Computed values

DFT (r2SCAN) run on Pt2CuZn (space group I4/mmm) finished: theoretical band gap = 0.00 eV
DFT (r2SCAN) run on La2Zn2O5 (space group Pnma) finished: theoretical band gap = 2.27 eV